Calculated properties

TiZn5 (Immm) by r2SCAN => number of 3d electrons per titanium atom in filled states 3.4, occupied Ti 3d band center relative to the Fermi level -1.22 eV, number of 3d electrons per zinc atom in filled states 10, occupied Zn 3d band center relative to the Fermi level -7.46 eV
Ba₃Ge₂Te₆ (I4/mmm) by r2SCAN+rVV10 => density of states at the Fermi level with spin-orbit coupling 0.21 per eV per atom